Relaxed structures from a DFT study of the aqueous cleavage of the Si-O bond of Si(OH)3-OPO(OH)2 (a cluster model of phosphosilicate glass) by H3PO4; 3 further explicit waters

They can include metastable forms and fragments. Learned potentials proposed many of the starting structures.

The products' complex (14 H, 14 O, 2 P and 1 Si atoms, singlet), relaxed in B3LYP-D4 in a continuum of water:
31
pbc="F F F"
O -2.251 -0.397 0.886
P -1.641 -0.439 2.33
O -1.213 1.029 2.633
O -2.807 -0.733 3.359
O -0.594 -1.48 2.501
Si 1.476 -1.184 -0.576
O 2.968 -1.172 -1.241
O 1.531 -1.639 0.961
O 0.443 -2.157 -1.394
O 0.75 1.891 1.261
P 0.959 1.842 -0.213
O -0.13 2.588 -1.041
O 2.315 2.482 -0.619
O 0.95 0.365 -0.768
O 3.771 1.263 -2.312
O -2.165 -2.491 -0.528
O -2.554 1.952 -0.545
H -0.439 1.388 2.062
H -3.582 -0.146 3.298
H 3.505 -1.979 -1.275
H 0.722 -1.593 1.55
H 3.6 0.327 -2.061
H -1.109 2.349 -0.826
H -2.987 2.603 0.029
H 2.882 2.026 -1.353
H 3.467 1.346 -3.23
H 0.387 -2.085 -2.36
H -2.268 -3.302 -0.005
H -2.24 -1.28 0.339
H -1.234 -2.499 -0.849
H -2.512 1.124 -0.014

The reactants' complex (14 H, 14 O, 2 P and 1 Si atoms, singlet), relaxed in B3LYP-D4 in a continuum of water:
31
pbc="F F F"
O -2.47 -0.334 -0.044
P -1.731 0.886 -0.466
O -1.298 1.774 0.754
O -2.529 1.8 -1.436
O -0.426 0.503 -1.245
Si 1.197 0.54 -1.495
O 1.341 1.617 -2.713
O 2.004 1.002 -0.18
O 1.69 -0.968 -1.892
O 1.214 -2.976 2.009
P 0.27 -1.738 1.898
O -0.545 -1.783 3.246
O -0.705 -2.12 0.722
O 0.96 -0.433 1.72
O -1.701 0.666 3.17
O -1.08 3.011 -3.165
O 2.707 -2.978 -0.115
H -1.41 1.346 1.656
H -1.967 2.322 -2.128
H 2.201 1.832 -3.106
H 1.727 0.485 0.631
H 1.293 -1.426 -2.65
H 1.829 -3.05 1.195
H -1.038 -0.924 3.377
H -1.414 -1.45 0.465
H -1.337 1.249 3.858
H -2.66 0.66 3.33
H -0.975 3.956 -2.968
H -0.178 2.627 -3.089
H 2.356 -2.291 -0.724
H 2.672 -3.806 -0.618
